First-principles data

Sc4AlInN6 [#65] / DFT (PBEsol) / calculated bandgap 0.4 eV
YTaSe3S3 [#6] / r2SCAN+D3(BJ) / formation energy -1.1 eV/atom
Sc3In2N5 [#71] / DFT (PBE) / direction-averaged hole mass mh (harmonic mean) 0.461 m_e / Hill-averaged shear modulus GH 112.1 GPa / isotropic Young's modulus in the Voigt–Reuss–Hill (VRH) scheme 279.3 GPa / polycrystalline Poisson's ratio ν (Hill average) 0.245 / speed of sound (longitudinal, polycrystalline) 7.480 km s⁻¹
Cs3AgCl4 [#221] / MACE-MPA-0 (machine-learned potential) / incompressibility 12 GPa
LiAgCl2 [#166], V_{Ag}^0 defect, supercell of 28 atoms / DFT (PBEsol) / mean radial shift ⟨Δr⟩ of the defect's first neighbours (negative if inward) 0.063 Å / maximum host-atom displacement Δr_max 0.135 Å
Mg4Se3S [Pm-3m] / PET-OMat-S (machine-learned potential) / V/N 20 Å³ per atom
Li6AgZn [R-3m], (10-10) surface, 3.9 Å film / DFT (PBE) / workfunction 2.1 eV
Au2CuSn3 [#164], (10-10) face, 11.1 Å thick layer / DFT (PBEsol) / average DOS within approximately ±0.2 eV of the Fermi level 0.455 states/eV per atom